| Compound | Case | Theory | Remark | VBM position with the wurtzite VBM as zero, anion-aligned [eV] | CBM offset from the wurtzite phase with alignment at the anions [eV] |
|---|---|---|---|---|---|
| rock salt Al0.67Sc0.33N with As on 8.33% of the anion sites | σ = 0, single SQS configuration, Al32Sc16N44As4 | HSE06 on r²SCAN+rVV10 geometries | not checked against measurements | 1.23 | -0.36 |
| rock salt GaN with Be on 16.7% of the cation sites and Hf on 16.7% of the cation sites | stress-free, one quasi-random Ga32Be8Hf8N48 cell | HSE06 on r²SCAN+rVV10 geometries | not checked against measurements | 0.03 | -0.02 |
| rock salt AlN with Zn on 4.17% of the cation sites and Sn on 4.17% of the cation sites | stress-free, one quasi-random Al44Zn2Sn2N48 cell | HSE06 on r²SCAN+rVV10 geometries | not checked against measurements | 0.62 | 0.95 |